Computed values

- (110)-oriented CaScZnGa surface [F-43m], 4.9 Å thick film: HSE06 hybrid DFT (remark: doubtful: it includes the strain energy of another functional's geometry) surface energy per unit area 0.7 J m⁻²
- Mg2Ga [P-62m]: vdW-DF2 density of states N(E) averaged over approximately E_F ± 0.2 eV 0.381 states/eV per atom